formula	symmetry	theory	result
RuCaSb2Te6	P-1	DFT (r2SCAN)	mean atomic volume 33 Å³/atom
Mg3LaN3	I4132	DFT (r2SCAN)	calculated smallest valence-to-conduction band separation at the same k-point 1.26 eV
NiAs-type CoSb	-	r²SCAN+rVV10	magnetic moment 0.0 Bohr magnetons per atom
NiO2	Pa-3	r²SCAN+U	calculated energy band gap 3.1 eV
Na2Ni2(SO4)3	C2/c	r²SCAN+U	E_form -1.7 eV per atom
Zr2Hf6C	R-3m	DFT (r2SCAN)	mean atomic volume 21 Å³/atom
Pd3S	Cmcm	r²SCAN+DMFT at 600 K with a fixed double counting	percentage of magnetic-ion-derived states at the poorer edge of the DMFT gap E_g, reported as 0 if E_g is zero or set by a wide band 0.00 %
SiTeS	Cc	r²SCAN+rVV10	bulk modulus K 25 GPa
Ca4O3	P4/nmm	DFT (r2SCAN)	crystallographic density D_x 2.88 g cm⁻³; formation energy with respect to competing phases 31 meV atom⁻¹; cohesive energy of the solid 5.14 eV per atom; D(E_F) 0.05 per eV per atom
RaMn2N2	I4/mmm	DFT (r2SCAN)	crystallographic density D_x 7.91 g cm⁻³; formation energy with respect to competing phases 22 meV atom⁻¹; cohesive energy of the solid 4.08 eV per atom
CrTiMoO6	Cmmm	r²SCAN+U	largest atom-resolved magnetic moment 2.42 Bohr magnetons; μ_0M 0.49 T; energy gain of the FM state over the most stable alternative spin configuration 9 meV per magnetic atom
In3ScO6	R3	DFT (r2SCAN)	magnetic moment 0.0 Bohr magnetons per atom